Calculated properties

Task: estimate the RPBE result for a Ga dangling bond with two Sb and one O back-bond near the Al2O3/Ga-terminated GaSb(001) interface (0.2 Å into the GaSb from interface 1, the upper cation-terminated (001) face of GaSb against Al2O3, total charge 0, reaction: Ga• + HF → Ga-F + H) (remark: one path at one site in one model; the released atom ends up bonded, not free; an end point may not be fully relaxed; a higher saddle may be missing; more than one step, with one saddle converged; the path dips below its end; the products have a lower arrangement; not checked against measurements).
Answer: activation energy of the reverse reaction 0.61 eV

Task: estimate the HSE06 on r²SCAN geometries result for a Ga atom (bonded to 5 O at 1.87 to 2.04 Å) in a-In-Ga-O (cation ratio In:Ga = 2:1) (defect-free, melt-quenched sample 6) (remark: such values missed their lab check; a learned potential made the glass).
Answer: NQCC C_Q for Ga-71 9.7 MHz

Q: What does RPBE give for Ga at the Cu/TaN coincidence phase boundary, (111) plane of Cu against the N-terminated (0001) plane of WC-type TaN (one solute atom per 0.66 nm², with TaN strained -0.6% and -0.6% to fit a 4:3 surface-cell match at 30° rotation) (remark: not checked against measurements; an idealized interface, with no sites tried inside the TaN)?
A: The E_seg at the most favorable segregation site, relative to a substitutional site in bulk Cu (negative if bound) is -0.07 eV.

Task: estimate the TASK on r²SCAN geometries result for C-substituted AlSb (F-43m, Al-site dopant fraction 6.25%, dopant concentration 1.1×10²¹ cm⁻³) (non-SOC calculation, ordered array of charge-neutral dopants, undoped r2SCAN+rVV10 cell parameters) (remark: not checked against measurements).
Answer: theoretical average energy above Ev of the dopant-induced gap band in the majority-spin channel 0.83 eV, theoretical energy of the in-gap impurity band bottom in the majority-spin channel with respect to the valence band edge 0.47 eV, theoretical upper limit of the majority-spin band of impurity gap states above the valence-band maximum (VBM) 0.93 eV, in-gap impurity band filling (majority spin) 92 %, percentage carbon character of the dopant-induced in-gap band in the majority spin channel 17 % and percentage of the dopant-induced majority-spin band in the gap residing on the atoms next to carbon 52 %

Q: What does r²SCAN-D4//ωB97X-D3(BJ) give for the formation of PtHCl2I(CO)2 from PtCl2(CO)2 and HI by gas-phase oxidative addition (remark: the same calculation in ωB97M-V missed its lab check on transition metals' reaction enthalpies)?
A: The enthalpy change of the reaction at 298 K is 64.8 kJ/mol.

Q: What does r2SCAN meta-GGA give for an O atom (bonded to 4 In; 3.70 Å from the defect) at an O vacancy holding two H (charge +2; as one H on metal and a hydroxyl; the missing O was bonded to 4 In; nearest metals In at 2.2 Å, In at 2.2 Å, In at 2.2 Å, In at 2.7 Å and In at 3.8 Å) in amorphous In-Ga oxide (In:Ga = 3:1) (remark: not checked against measurements; a learned potential made the glass; without the cell's charged background, about 0.2 eV higher per unit of positive charge; with the core hole its sign may differ)?
A: The O 1s XPS binding energy shift (initial-state approximation) referenced to the mean of all O sites in the defect-free film is 0.07 eV and the O 1s binding energy shift without final-state effects, relative to the same atom in the absence of the defect is 0.05 eV.

Q: What does binary-encounter-Bethe (BEB) theory on G0W0 levels//ωB97X-D3(BJ) give for gaseous HfOI2 (name: diiodooxohafnium) (remark: not checked against measurements)?
A: The total electron impact ionisation cross-section at 100 eV is 15.3 Å², the total electron impact ionisation cross-section at 200 eV is 11.6 Å², the total electron impact ionisation cross-section at 500 eV is 6.58 Å² and the total electron impact ionisation cross-section at 1000 eV is 3.93 Å².

Task: estimate the rev-vdW-DF2 result for decomposition of Al(C2H5)(CH3)* to Al(CH3)* + C2H5* on D0₂₃-structured (I4/mmm) ZrAl3(110) with Al termination (remark: this method missed its lab check; the top lies below the separated reactants or products).
Answer: activation energy from the adsorbed reactant -0.04 eV

Q: What does rev-vdW-DF2//r²SCAN+rVV10 give for the ligand transfer F* + NbCl5 → Cl* + NbFCl4, which hands Cl to a top Hf atom (originally bonded to 5 F and 3 O) on fluorinated monoclinic HfO2(-111), with 18.3 F per nm² (1.31 nm² cell) (remark: not checked against measurements; the starting site has a lower form; the surface is metastable, as it has a lower form)?
A: The energy of the most stable bound configuration located relative to reactants at infinite separation is -0.93 eV.

Q: What does G0W0@ωB97X-D3(BJ)//ωB97X-D3(BJ) give for gaseous TiF4(PMe3) (name: tetrafluoro(trimethylphosphine)titanium) (remark: not checked against measurements)?
A: The binding energy of occupied level 1, counted from the highest, with levels of like energy grouped is 10.0 eV, the binding energy of occupied level 2, counted from the highest, with levels of like energy grouped is 12.8 eV, the binding energy of occupied level 3, counted from the highest, with levels of like energy grouped is 13.8 eV, the binding energy of occupied level 4, counted from the highest, with levels of like energy grouped is 14.3 eV, the binding energy of occupied level 5, counted from the highest, with levels of like energy grouped is 14.6 eV and the binding energy of occupied level 6, counted from the highest, with levels of like energy grouped is 14.6 eV.

Q: What does RPBE//r²SCAN+rVV10 give for the reaction GaCH3(g) + H* → GaH(CH3)* (insertion in a surface bond) at a surface Ge atom next to Ge on H-terminated Si(001)-(2×1) (2.36 nm² supercell) (remark: not checked against measurements)?
A: The reactant adsorption energy (negative if bound) is -0.03 eV and the product energy relative to the isolated reactants is -0.85 eV.

Q: What does PBEsol ΔSCF on r²SCAN+rVV10 geometries give for a Cl atom (bonded to W; Cl-W 2.30 Å) of intact adsorbed WCl5 on CoSi2(111) (bare, Si-Co-Si termination) (surface concentration Γ = 0.91 nm⁻²) (remark: its lab check passed, but had no case like this; may be in another magnetic state; at best metastable, as a reacted form is lower)?
A: The Cl 2p3/2 core-level binding energy (CLBE, Fermi-level reference, aligned to one measured peak) is 198.08 eV.

Q: What does PBEsol on r²SCAN geometries give for La at an Ta site in a-TaB2 (average over sites) (remark: not checked against measurements; a learned potential made the glass; other atoms move most in some hops; some hops differ from the host atom's; only 2 sites gave a value; sites were chosen for an easy hop of the host's atom)?
A: The ΔQ relative to Ta self-diffusion (ΔEm − Eb, vacancy mechanism, Eb > 0 for attraction) is -1.86 eV.

Task: estimate the binary-encounter-Bethe (BEB) theory on G0W0 levels//ωB97X-D3(BJ) result for gaseous HfCp2H (name: bis(cyclopentadienyl)hydridohafnium) (remark: not checked against measurements).
Answer: total electron impact ionisation cross-section at 50 eV 29.5 Å², total electron impact ionisation cross-section at 70 eV 30.4 Å², total electron impact ionisation cross-section at 100 eV 29.1 Å², total electron impact ionisation cross-section at 200 eV 22.6 Å², total electron impact ionisation cross-section at 500 eV 13.0 Å² and total electron impact ionisation cross-section at 1000 eV 7.86 Å²

Q: What does RPBE//rev-vdW-DF2 give for CH3OH* → CH3O* + H* on the Al-terminated Ni2Al3(10-11) surface (remark: not checked against measurements)?
A: The energy of reaction with all species adsorbed separately is -1.40 eV.

Task: estimate the PBEsol on HSE06 geometries result for the aluminum–silicon complex (Al_{Si}–Si_{C}) in 4H-silicon carbide (space group P63mc, no. 186) (4H polytype, charge 0, spin 1/2, on the quasi-cubic site of C and the quasi-cubic site of Si, about C3v symmetry, nucleus: C with 4 Si at 1.92 to 1.93 Å, 4.9 Å from the atom with the most spin).
Answer: ¹³C Fermi contact term a 14.7 MHz, anisotropic ¹³C HFC A_aniso (A∥ = A_iso + 2A_aniso) 0.16 MHz and spin density integrated over the atom's Voronoi cell 0.002 electrons

Q: What does r2SCAN meta-GGA give for one fluorine atom captured by a single vacancy in Zr (zirconium) (space group P63/mmc, no. 194) (remark: not checked against measurements)?
A: The log₁₀(N_vac/N_host) for a trapped F fraction of 0.5 at T = 100 °C is -8.4, the log₁₀(N_vac/N_host) for a trapped F fraction of 0.5 at T = 400 °C is -5.0 and the log₁₀(N_vac/N_host) for a trapped F fraction of 0.5 at T = 800 °C is -3.5.

Task: estimate the HSE06 hybrid DFT result for the Cs adatom defect in free-standing monolayer WSe2 (2H phase) (remark: a carrier spreads over the cell; such sites, shapes and spins missed their lab check).
Answer: spin magnetic moment per supercell, charge state 0 1 Bohr magnetons, separation between the Cs atom and its closest neighbour, Se, for q = 0 3.54 Å, vertical distance of Cs above the outermost atomic plane, charge 0 2.96 Å and QB(Cs) at q = 0 0.90 e

Task: estimate the DD-r²SCAN result for a substitutional cadmium impurity at the zirconium site in monoclinic zirconia (spin magnetic moments of 1 and 0 μB in charge states +1 and 0, respectively) (remark: the same atoms are lower as another defect).
Answer: ΔQ (+1/0) 2.67 amu^½ Å and largest atomic displacement between the +1 and 0 charge states 0.18 Å

Task: estimate the rev-vdW-DF2//r²SCAN+rVV10 result for the removal of one surface atom as NH3(g) on β-Si3N4(0001) precovered with 6.0 F nm⁻² and 6.0 NH nm⁻², with a further 5.3 HF nm⁻² adsorbed (1.50 nm² surface cell) (remark: not checked against measurements; a rebuilt layer, which a real surface needn't reach; an upper bound).
Answer: ΔE_rem (minimum over sites found, any ligands supplied by the surface) 0.72 eV

Q: What does PBEsol on HSE06 geometries give for a substitutional technetium impurity at the aluminum site in AlN (aluminum nitride) (charge +1, spin 1/2, about Cs symmetry, nucleus: Tc with 4 N at 1.90 to 2.07 Å, part of the defect and with the most spin) (remark: transition-metal guests' couplings missed their lab check; the orbital term is left out, and may be large)?
A: The ⁹⁹Tc Fermi-contact hyperfine constant is -189 MHz and the ⁹⁹Tc dipolar hyperfine constant b (A∥ = a + 2b) is 110 MHz.

Task: estimate the r²SCAN+rVV10//rev-vdW-DF2 result for SiH3SiH2SiH2 adsorbed at 4.0 N(CH3)2 nm⁻² precoverage on the Si-terminated tetragonal MoSi2(112) surface (surface cell area 1.24 nm²) (remark: the same calculation in rev-vdW-DF2 missed its lab check on clean surfaces).
Answer: formation energy ΔEf with respect to gaseous SiH4 and H2 -0.41 eV and adsorption energy relative to that on the clean surface (positive = destabilized) 0.64 eV

Task: estimate the r2SCAN meta-GGA result for amorphous HfO2 with one added Ag atom (net charge +1, mean of the cells) (remark: a learned potential made the glass).
Answer: Bader charge on the silver (Ag) atom at the migration transition state 0.59 e, net spin moment at the migration saddle point 0.0 Bohr magnetons, distance between Ag and the closest neighboring atom in the activated state of migration 2.18 Å and network deformation energy of the glass in the activated state of the diffusion hop 2.61 eV

Task: estimate the r²SCAN molecular dynamics result for one impact of a neutral 50 eV Ar atom on α-quartz SiO2(0001) with 9.7 geminal silanols per nm², F-substituted at 6.3 OH sites per nm² (incident along the normal, aimed at a point 0.1 Å from the highest Si atom, on a line that passes 1.10 Å from F 0.1 Å above the top and 1.50 Å from O 0.4 Å below the top, slab at 0 K, depths below the host's highest atom, negative above it) (remark: one trajectory, not a mean).
Answer: instantaneous separation r between the projectile and its nearest neighbour at 0.8 fs 3.24 Å, instantaneous separation r between the projectile and its nearest neighbour at 5 fs 2.64 Å, instantaneous separation r between the projectile and its nearest neighbour at 9.2 fs 2.08 Å, instantaneous separation r between the projectile and its nearest neighbour at 13.6 fs 1.65 Å, instantaneous separation r between the projectile and its nearest neighbour at 18.6 fs 1.67 Å and instantaneous separation r between the projectile and its nearest neighbour at 22.2 fs 1.48 Å